the gas-phase ion-pair formation e⁻ + Ta(NtBu)Br → Ta(NtBu)⁺ + Br⁻ + e⁻ | r2SCAN-D4//ωB97X-D3(BJ) (remark: not checked against measurements; a ground state's spin is unsure) | thermochemical threshold energy at 0 K 7.51 eV
gaseous AlF3(PMe3), name: trifluoro(trimethylphosphine)aluminium | binary-encounter-Bethe (BEB) theory on Hartree-Fock orbitals with an ωB97M-V threshold (remark: not checked against measurements) | total electron-impact ionization cross section at 100 eV 15.4 Å² | total electron-impact ionization cross section at 200 eV 12.9 Å² | total electron-impact ionization cross section at 500 eV 7.97 Å² | total electron-impact ionization cross section at 1000 eV 4.93 Å²
bare ruthenium(0001), reaction MoO2Cl2 → MoOCl2* + O* at a full inhibitor layer of acetylacetone (enol) (bound by Hacac → C5H7O2* + ½ H2; 2.5 per nm²), 1.57 nm² surface unit cell, gas-phase pressure of 10 Pa | transition-state theory on r2SCAN+rVV10 (remark: not checked against measurements; the inhibitors move aside, over an unknown barrier; with estimated vibrations) | log10 of the prefactor of the reaction from the adsorbed state in s⁻¹ (400 °C) 13.2 | log10 of the rate constant of the reaction from the adsorbed state in s⁻¹ (400 °C) 7.4
gaseous AlF3(thf), name: trifluoro(tetrahydrofuran)aluminium | ωB97M-V without VV10//ωB97X-D3(BJ) | dipole moment 7.27 D
aqueous conversion of [TiO(C2O4)(OH)2]²⁻ (distorted square pyramidal, singlet, ligand bound by 2 carboxyl O) to [TiO(C2O4)(OH)2(H2O)]²⁻ (octahedral, singlet, ligand bound by 2 carboxyl O), balanced by liquid water; ligand, in any protonation state: oxalate | r2SCAN-D4/SMD//B3LYP-D4 with no outer waters (remark: not checked against measurements) | standard Gibbs energy change at 25 °C 19.2 kJ/mol
amorphous InGaZnO4 (cooled at 270 K/ps), In atom (bonded to 5 O and 1 H; to 5 O without the defect; 1.91 Å from the defect) at an O vacancy holding one H (charge -1; as H on metal; the missing O was bonded to 2 In and 2 Zn; nearest metals Zn at 1.9 Å, In at 2.0 Å, In at 2.5 Å, Zn at 2.8 Å and In at 3.5 Å) | HSE06 on r2SCAN geometries (remark: such values missed their lab check, which had only other elements; a learned potential made the glass; metals trap two of the electrons, and in HSE06 such forms are almost never as stable as charge +1; includes a lasting rearrangement of the glass) | quadrupole coupling C_Q of ¹¹⁵In 244 MHz
interstitial H in a non-crystalline In-Ga-Zn mixed oxide (In:Ga:Zn = 2:3:1 by moles of metal) | HSE06 (relaxed in HSE06) (remark: a learned potential made the glass; probably too shallow; leaves out levels buried in the valence band) | standard deviation over sites of the filled Kohn-Sham level of H (charge -1) 0.21 eV
Sr-substituted rocksalt MgO (2 Sr_Mg per 16-f.u. cell), one quasi-random cell, stress-free, space group Fmmm, pseudocubic axes a ≤ b ≤ c, single domain at 0 K and fixed strain | DFT (PBEsol) (remark: the same calculation in r2SCAN+rVV10 missed its lab check; r2SCAN+rVV10 misses the rise in permittivity seen in real (Be,Mg)O films) | lowest principal static permittivity 15.3 | middle principal static permittivity 18.5 | highest principal static permittivity 20.0
bare GaSb(110) surface, reaction Bi (adatom) + Sb (top layer) → Bi (top layer) + Sb (adatom) (an adatom's exchange into the top layer), 1.58 nm² slab cell | rev-vdW-DF2//r2SCAN+rVV10 (remark: not checked against measurements) | activation barrier 0.81 eV | reverse barrier 0.60 eV
the reaction HN(CH3)2* → N(CH3)2* + H* on Si/Ti-terminated C54-TiSi2(131) (axes a < b < c) | harmonic transition-state theory on optB88-vdW//rev-vdW-DF2 (remark: the same calculation in rev-vdW-DF2 missed its lab check on barriers) | log10 of the forward rate constant in s⁻¹ (200 °C) 5.1 | log10 of the forward rate constant in s⁻¹ (300 °C) 6.5 | log10 of the forward rate constant in s⁻¹ (400 °C) 7.5 | log10 of the backward rate constant in s⁻¹ (300 °C, per site at unit coverages) 6.3 | log10 of the reaction probability per collision from the gas (300 °C) 0.0
an extra Mo atom in hydrogenated amorphous silicon nitride (SiN:H) with 20% H, charge +4, Fermi level at mid-gap, mean over cells' lowest sites | PBEsol on r2SCAN geometries (remark: not checked against measurements; the glass is a bond-switching model; charge or spin leaves the guest in some cells) | solution energy (against bulk Mo) 8.24 eV | solution energy (against a free Mo atom) 1.12 eV
adsorbed Al(CH3)3I + adsorbed Cu → adsorbed Al(CH3)2I + adsorbed Cu(CH3) on Al-terminated θ-CuAl2(001) | harmonic transition-state theory on rev-vdW-DF2 (remark: this method missed its lab check on barriers; the surface itself rearranges; only an estimate, as no saddle converged) | log10 of the forward rate constant in s⁻¹ (200 °C, per site at unit coverages) 3.5 | log10 of the forward rate constant in s⁻¹ (300 °C, per site at unit coverages) 5.2 | log10 of the forward rate constant in s⁻¹ (400 °C, per site at unit coverages) 6.4
gas-phase formation of MoO2ClF and HF from MoO2F2 and HCl by protonolysis | r2SCAN-D4//ωB97X-D3(BJ) (remark: the same calculation in ωB97M-V missed its lab check on transition metals' reaction enthalpies) | reaction enthalpy at 298 K 4.3 kJ/mol
H/O/TiN(111) with a full O layer on the next-layer N sites and an H:O ratio of 1:3, H sitting on O, reaction O-H* + MoOCl4 → O-MoCl4(OH)*, lateral cell area: 0.93 nm² | optB88-vdW//r2SCAN+rVV10 (remark: not checked against measurements) | reaction energy (from the separated reactants to the adsorbed products) -1.38 eV
gaseous OsOF4, name: tetrafluorooxoosmium | B2GP-PLYP-D3(BJ)//ωB97X-D3(BJ) (remark: not checked against measurements) | vertical ionization energy 11.12 eV | adiabatic ionization energy 10.87 eV | vertical electron affinity 2.32 eV | adiabatic electron affinity 3.26 eV | anion vertical detachment energy 3.66 eV
HN(CH3)2/MoSi2(10-11) (hexagonal phase, Si termination) | r2SCAN+rVV10//rev-vdW-DF2 (remark: the same calculation in rev-vdW-DF2 missed its lab check) | adsorption energy (negative if bound) -1.40 eV | formation energy (against CH4(g), NH3(g) and H2(g)) 0.72 eV